We ran DFT-PBE on HoTa3WC5 in P6_3mc (remark: 4f moments left out) and found that its net magnetization is 0.0 μB/atom. When Rh2Si in P-62m is calculated with DFT-r2SCAN, the ΔH_f is -0.7 eV/atom. We ran DFT-r2SCAN on LiPaO3 in Pnma and found that its net magnetization is 0.0 μB/atom. When Fe5Si2P in I4/mcm is calculated with DFT-r2SCAN, the ρ_calc is 6.59 g/cm3, the decomposition energy ΔE_d (compound minus competing phases) is 158 meV per atom, the crystal binding energy relative to isolated atoms is 4.63 eV/atom and the DOS(E_F) is 0.61 per eV per atom. When MoNi6Rh2 in Immm is calculated with DFT-PBE, the V/N is 12 Å^3/atom. We ran DFT-r2SCAN on SrCu2ZnO4 in P4/mmm and found that its decomposition energy ΔE_d (compound minus competing phases) is 111 meV per atom and its DOS(E_F) is 0.04 per eV per atom. When VTcCl6 in P-31c is calculated with r²SCAN+U+rVV10, the theoretical E_g (direct) is 0.86 eV. We ran DFT-r2SCAN on Be4Cr3O13 in P-4 and found that its net magnetization is 0.0 μB/atom. When CaZn(CO3)2 in P-4 is calculated with DFT-HSE06, the theoretical VBM–CBM gap is 5.8 eV. When sodium cyanate (NaOCN) in P2_13 is calculated with DFT-PBE, the ρ_calc is 1.46 g/cm3 and the crystal binding energy relative to isolated atoms is 5.23 eV/atom. When CeU4N5 in R-3m is calculated with DFT-r2SCAN, the net magnetization is 0.0 μB/atom. We ran a learned potential, which relaxed it where DFT didn't on Na2TlFe3O6 in P1 and found that its V (MLIP-relaxed) is 15.88 Å^3/atom, its formation energy E_f from a purely MLIP-based relaxation is -1.582 eV/atom and its distance to the convex hull for the structure optimised solely with a machine-learnt potential is 83 meV per atom.